Computed values

According to r2SCAN+rVV10, a 4-layer stack of WS2 in AbA BcB AbA BcB stacking (sites lettered from the bottom, anions in capitals) (remark: not checked against measurements) has an interlayer binding energy (per interface) of 22.20 meV/Å².